HSE06 on r²SCAN geometries run on a-GaZnO (Ga:Zn = 1:2), O atom (neighbours Ga at 1.94 Å (which has 4 O), Zn at 1.99 Å (4 O), Zn at 2.04 Å (3 O), Ga at 2.10 Å (5 O); 2.61 Å from the defect) at interstitial H (charge -1; as H on metal; nearest metals Zn at 1.6 Å, Zn at 1.7 Å, Ga at 2.5 Å, Zn at 2.9 Å and Zn at 2.9 Å) (remark: such values missed their lab check; a learned potential made the glass; usually not the lowest form at this charge; includes a lasting rearrangement of the glass) finished: ¹⁷O C_Q = -2.50 MHz, electric-field-gradient (EFG) asymmetry η = 0.21
r²SCAN-D4/SMD//B3LYP-D4 run on aqueous cleavage of the Si-N bond of SiH3-NHSiH3 (a cluster model of hydrogen-rich nitride or polysilazane) by F⁻, associative pathway, 3 additional explicit waters, etchant concentration 1 mol/L (remark: this method missed its lab check; rough, as its top isn't a saddle; ωB97M-V's Si-N barriers are far below those from measured etch rates) finished: log10 of the pseudo-first-order Eyring rate constant per bond in s⁻¹ at 25 °C and 1 mol/L etchant = 0.0
r²SCAN+rVV10 run on amorphous TiSi2O6, one NH3 molecule, at one cell's bottleneck, in a ring of 5 Ti, 7 Si and 12 O atoms, centred 1.95 Å from the nearest atom of the undisturbed glass, closest contact H to O 2.20 Å, at the transition state (remark: a learned potential made the glass; a lower path may be missing) finished: highest harmonic eigenfrequency of the guest with the glass immobilised = 3550 cm^-1, 2nd highest guest harmonic frequency in the frozen-host approximation = 3530 cm^-1, 3rd highest harmonic normal-mode frequency of the gas species with the glass network fixed = 3440 cm^-1, 4th highest guest harmonic frequency in the frozen-host approximation = 1650 cm^-1, 5th highest guest harmonic frequency in the frozen-host approximation = 1610 cm^-1, 6th highest guest harmonic frequency in the frozen-host approximation = 1210 cm^-1
r²SCAN+rVV10 run on rhenium cluster containing 5 atoms on alpha-cristobalite SiO2(101), single silanol density 4.9 per nm², energetically best mounded or standing shape (remark: may include a change of the surface itself) finished: shortest Re-Re distance in the cluster = 2.28 angstrom, minimum distance to surface O atoms = 2.20 angstrom, cluster charge by Bader (QTAIM) partitioning = 0.09 e, m_s of the cluster (Hirshfeld, net) = 2.9 μB, cluster adhesion energy referenced to the unrelaxed gas-phase cluster in its supported shape (positive means bound) = 2.57 eV